Ag2CuRu [I-4m2] / WC / electronic density of states near the Fermi level (within about 0.2 eV) 1.060 states/eV per atom / mean carrier speed at the Fermi energy 2.170 10⁵ m/s / DOS spin polarization near E_F -58.72 % / largest single-site spin moment (m_max) 1.389 μ_B
VHf2S3Se3 [P3m1] / PBEsol / electronic density of states near the Fermi level (within about 0.2 eV) 0.230 states/eV per atom / DOS spin polarization near E_F 77.86 % / largest single-site spin moment (m_max) 1.532 μ_B